Computed values

r²SCAN gives orthorhombic TiVB3 (Pmma, #51) an enthalpy of formation of -1.02 eV/atom.

r²SCAN predicts that hexagonal MnSi2 (P6222, #180) has a mass density of 5.36 g/cm3, an E_hull (compound itself excluded from the hull) of 103 meV atom⁻¹, a cohesive energy per atom of 4.32 eV/atom and a Fermi-level density of states of 0.27 per eV per atom. When MnSi2 (tetragonal) is measured, the density is 5.24 g/cm³.

r²SCAN gives KIrPtSiAs (Imm2) a mass density of 8.12 g/cm3, an E_hull (compound itself excluded from the hull) of 144 meV atom⁻¹, a cohesive energy per atom of 4.77 eV/atom and a Fermi-level density of states of 0.28 per eV per atom.

HSE06+D3 gives Ba2AsF (Pnma) a calculated minimum vertical gap between the valence and conduction bands of 1.53 eV, a calculated SOC-corrected band gap of 1.52 eV, a mass density of 4.56 g/cm3 and an E_hull (compound itself excluded from the hull) of 88 meV atom⁻¹.

r²SCAN predicts that the rhombohedral Zr11N12 (0001) surface (R-3m, #166) has a workfunction of 6.48 eV.

rev-vdW-DF2 predicts that Ba3Cu4 (R-3m) has a calculated bandgap energy of 0.00 eV.

r²SCAN gives Y3IrC (Pnma) a magnetic moment of 0.00 μ_B/atom.

r²SCAN gives the tetragonal TaNi2Ru (001) surface (P42/mmc, #131) a γ_surf of 2.97 J/m^2.

r²SCAN predicts that monoclinic Ta5V16S40 (Pm, #6) has a bulk modulus K of 39 GPa.

r²SCAN gives the tetragonal LaIr2Ga2 (101) surface (P4/nmm, #129) a CH4 adsorption energy ΔE_ads in the molecular state from r2SCAN of -0.17 eV.

r²SCAN predicts that triclinic Cs2Mg2CoSb3O12 (P-1, #2) has an enthalpy of formation of -1.90 eV/atom.

LDA gives the monoclinic Mg3Cu2 (10-2) surface (C2/m, #12) a γ_surf of 0.97 J/m^2.

r²SCAN predicts that cubic Co3NiRh4Ga8 (Pm-3m, #221) has a mass density of 9.75 g/cm3, an E_hull (compound itself excluded from the hull) of 31 meV atom⁻¹, a cohesive energy per atom of 4.42 eV/atom and a Fermi-level density of states of 0.31 per eV per atom.

RPBE predicts that the (001) surface of Fe5Pt4 (C2/m) (slab: large) has a RPBE adsorption energy of O of 1.30 eV.

r²SCAN gives tetragonal TiMoSb (I4/mmm, #139) a mean atomic volume of 19.0 Å3/atom.

r²SCANh predicts that cubic Ni7MnO8 (Fm-3m, #225) has an enthalpy of formation of -1.54 eV/atom.

r²SCAN gives monoclinic CoNi3Si4 (Pm, #6) a magnetic moment of 0.00 μ_B/atom.

a calculation of effective masses (r²SCAN on HSE06's structure, without spin-orbit coupling) predicts that rhombohedral B2C3N6 (R-3c, #167) has an electron effective mass for density of states calculations of 0.65 m_e, a hole density-of-states effective mass of 4.85 m_e, an avg. mh* of 1.89 m_e, a minimum energy separation to the next conduction band for states near the CBM of 0.13 eV, an electron effective mass in the lightest direction of 0.29 m_e and a heaviest principal electron mass of 3.56 m_e.

r²SCAN predicts that PaV44 (I4/mmm) has a mass density of 6.78 g/cm3, an E_hull (compound itself excluded from the hull) of -2 meV atom⁻¹, a cohesive energy per atom of 4.68 eV/atom and a Fermi-level density of states of 1.50 per eV per atom.

DD-r²SCANH with spin-orbit coupling gives cubic Li3B3Te2O12 (Ia-3d, #230) a calculated bandgap energy of 6.70 eV.

r²SCAN gives triclinic Mg2Hf5O12 (P-1, #2) a mass density of 8.58 g/cm3, an E_hull (compound itself excluded from the hull) of 42 meV atom⁻¹ and a cohesive energy per atom of 7.23 eV/atom.

r²SCAN predicts that orthorhombic MoCd7As16 (I222, #23) has a mean atomic volume of 25.3 Å3/atom.

r²SCAN+U+rVV10 predicts that monoclinic Fe2O(NO3)4 (C2/c, #15) has a magnetic moment of 0.00 μ_B/atom.

r²SCAN predicts that orthorhombic ReRh (Pnma, #62) (without spin polarization) has a mean atomic volume of 14.1 Å3/atom.

r²SCAN gives the (001) surface of ThCo2Si2 (I4/mmm) a ΔE_H* (r2SCAN) of -0.40 eV, a ΔE_ads(CH3) at the r²SCAN level of 0.20 eV and a r2SCAN adsorption energy of H relative to that of CH3 of -0.60 eV.

r²SCAN gives trigonal Pt3Al2Si4 (P-3m1, #164) an enthalpy of formation of -0.67 eV/atom.

r²SCAN predicts that tetragonal LuCuThS4 (P4122, #91) has a mean atomic volume of 23.8 Å3/atom.

r²SCAN with the RPA's correction predicts that tetragonal HfPd2Cu (I4/mmm, #139) has an average E_f of a set of vacancies after RPA correction of 2.01 eV.

HSE06+D3 predicts that monoclinic Sn3WTe5 (Pc, #7) has a calculated SOC-corrected band gap of 1.11 eV, a mass density of 7.76 g/cm3 and an E_hull (compound itself excluded from the hull) of 45 meV atom⁻¹.

r²SCAN predicts that rhombohedral Ba2ZrTeO6 (R3m, #160) has a mean atomic volume of 15.6 Å3/atom.

r²SCAN gives cubic MoCoGa (F-43m, #216) a magnetic moment of 0.00 μ_B/atom.

PBEsol gives tetragonal TeO2 (I41/a, #88) an enthalpy of formation of -1.03 eV/atom. In experiments on TeO2 (P41212), the formation enthalpy is -323.42 kJ/mol (298 K).